silicon (Si) [No. 227], (111)[11-2] shear superimposed on a constant hydrostatic tensile stress of 2 GPa, other stress components relaxed, stress and strain relative to the hydrostatic state
functional: r²SCAN
bond length d of the most stretched Si–Si pair at a shear strain of 38.5%: 2.447 Å
bond length d of the most stretched Si–Si pair at a shear strain of 42%: 2.455 Å
bond length d of the most stretched Si–Si pair at a shear strain of 45.5%: 2.463 Å

titanium disilicide (TiSi2) [No. 70], C54 structure, axes b < a < c, in compression along [010], other stresses relaxed
functional: r²SCAN
remark: past the first instability in r2SCAN
Si–Si distance for the most elongated neighbor pair under 14% compressive strain: 2.839 Å
Si–Si distance for the most elongated neighbor pair under 14.6% compressive strain: 2.862 Å
Si–Si distance for the most elongated neighbor pair under 15.3% compressive strain: 2.889 Å
Si–Si distance for the most elongated neighbor pair under 15.6% compressive strain: 2.908 Å
Si–Si distance for the most elongated neighbor pair under 16% compressive strain: 2.932 Å

tungsten disilicide (WSi2) [No. 139], C11b crystal, compressed along [001], cell otherwise free to relax
functional: r²SCAN
Si–Si distance for the most elongated neighbor pair under 0% compressive strain: 2.628 Å
Si–Si distance for the most elongated neighbor pair under 0.8% compressive strain: 2.625 Å
Si–Si distance for the most elongated neighbor pair under 2% compressive strain: 2.619 Å
Si–Si distance for the most elongated neighbor pair under 4% compressive strain: 2.614 Å
Si–Si distance for the most elongated neighbor pair under 6% compressive strain: 2.610 Å
Si–Si distance for the most elongated neighbor pair under 8% compressive strain: 2.607 Å

molybdenum disilicide (MoSi2) [No. 139], C11b, (110) biaxial tension, in-plane ε_1 = ε_2, out-of-plane σ_3 = 0
functional: r²SCAN
remark: past the first instability in r2SCAN
d(Si–Si) of the most stretched bond at a biaxial strain of 10%: 2.935 Å
d(Si–Si) of the most stretched bond at a biaxial strain of 12%: 3.000 Å
d(Si–Si) of the most stretched bond at a biaxial strain of 14%: 3.068 Å
d(Si–Si) of the most stretched bond at a biaxial strain of 16%: 3.139 Å
d(Si–Si) of the most stretched bond at a biaxial strain of 18%: 3.217 Å